Calculated properties

At the MACE-MPA-0 (machine-learned potential) level, orthorhombic Ta₃V₂N₅ [Amm2, No. 38] shows an arithmetic mean of the Voigt and Reuss shear moduli of 134.7 GPa, a VRH-averaged elastic modulus E of 355.3 GPa, a Poisson's ratio (Hill) of 0.319, an isotropic aggregate VP of 6.575 km s⁻¹, a transverse elastic wave velocity in the polycrystal of 3.390 km s⁻¹ and a Debye temperature from elastic constants of 522.4 K.
According to PET-OMat-S (machine-learned potential), ZnSb2 [Pa-3] has a volume of 25.4 Å³/atom.
According to PET-OMAD-S (machine-learned potential), ScAlIn2N4 [P2/m] (+2% biaxial strain in the (001) plane) has a volume of 11.5 Å³/atom.
At the HSE06@PBE level, hexagonal CsO [P6̄2m, No. 189] shows a theoretical direct gap Eg,dir of 3.808 eV.
According to WC, hexagonal ordered Mg₀.₅Zn₀.₅O [P6̄m2, No. 187] (under biaxial strain of -0.5% in the (101̄0) plane) has an energy relative to the unstrained structure of 0.245 meV atom⁻¹ and a direction-averaged in-plane stress σip (positive for tension) of -0.694 GPa.
According to r2SCAN meta-GGA, orthorhombic ordered LuTa₀.₅Nb₀.₅O₄ [Immm, No. 71] (under uniaxial strain of +2.4% in the [001] direction, other dimensions fixed) has an energy relative to the unstrained structure of 6.402 meV atom⁻¹ and a uniaxial stress (tension positive) of 7.089 GPa.
At the r2SCAN meta-GGA level, monoclinic AlW₂Mo₃ [Pm, No. 6] (under biaxial strain of +1% in the (100) plane) shows a density of electronic states g(E) within roughly 0.2 eV on either side of the Fermi level of 0.520 states/eV per atom, an energy relative to the unstrained structure of 4.332 meV atom⁻¹ and a direction-averaged in-plane stress σip (positive for tension) of 4.504 GPa.
According to DFT (PBE), tetragonal HfVNiSi₂ [I4̄m2, No. 119] has a theoretical band gap Eg of 0.00 eV.
At the DFT (PBE) level, monoclinic Cd₅HgS₃Se₃ [Cm, No. 8] shows a formation energy of -0.56 eV atom⁻¹.
At the PBE+D3(BJ) level, NbMoSe2S2 [P3m1] (P3m1 order with 10% unlike pairs) shows a density of electronic states g(E) within roughly 0.4 eV on either side of the Fermi level of 0.384 states/eV per atom and a ΔE relative to the P3m1 ordered structure (40% unlike pairs) of 3.161 meV atom⁻¹.
At the PBE0@PBE level, WMoO6 [P21] (-2% biaxial strain in the (001) plane) shows a theoretical band gap Eg of 3.41 eV.
At the DFT (PBE) level, wurtzite InP [P6₃mc, No. 186] (uniaxial strain ε = -1.6% along [11̄00]) shows an energy relative to the unstrained structure of 1.771 meV atom⁻¹ and a uniaxial stress (tension positive) of -1.322 GPa.